Computed values

## SrLa, (11-20) film, about 12 Å thick, with Ba for the outermost Sr
revPBE results
work function Φ: 0.88 eV

## Ti2Cl3Br3 (space group Cm), sheet, 2 layers
optB88-vdW results
remark: doubtful
work function Φ: 5.16 eV

## Ni$_{2}$MnGe$_{2}$ (001) (space group Cmcm), t$_{film}$ = 5.0 Å
PBEsol results
work function Φ: 5.00 eV

## SrAu2 (space group P6/mmm), (11-20) surface, 7.2 Å film
r2SCAN+rVV10 results
work function Φ: 3.53 eV

## TaNbC2 (space group C2/m), (010) surface, 6.3 Å film
PBEsol results
work function Φ: 4.18 eV

## LaPd2As2 (space group I4/mmm), (100) surface, 10.6 Å film
LDA results
work function Φ: 4.15 eV

## FeB-type MnB (001) (space group Pnma), t$_{film}$ = 4.1 Å
LDA results
remark: doubtful
work function Φ: 5.19 eV

## WTaS$_{3}$Se, bromine on the selenium site in a sheet, Br doping level: 25%
PBEsol results
remark: doubtful
work function Φ: 5.35 eV

## MoWSi$_{4}$, slab model of the (100) surface, t$_{film}$ ≈ 8 Å, surface ∥ parent {001}_tet, As replacing the outermost Si
r2SCAN results
work function Φ: 4.89 eV

## CuSnO$_{2}$ (space group P4mm), ultrathin sheet, thickness of 2 layers
rVV10 results
remark: doubtful
work function Φ: 5.40 eV

## ZnCuAgPt (110) (space group Pmm2), t$_{film}$ = 4.5 Å
r2SCAN+D3(BJ)-ATM+SOC results
remark: doubtful: the k-mesh, or the interpolation on it, may be too coarse
work function Φ: 4.82 eV

## Cu$_{2}$Co (001) (space group I4/mmm), t$_{film}$ = 22.0 Å
LDA results
work function Φ: 4.99 eV